First-principles data

Compound; Symmetry; Case; Method; Electronic DOS in a window of about ±0.4 eV centered on the Fermi energy [states/eV per atom]
NbTe3; P21/m, monoclinic; -; rev-vdW-DF2; 0.559
Sc2Hf5ZrN8; I4/mmm; at 6 GPa; SCAN; 0.271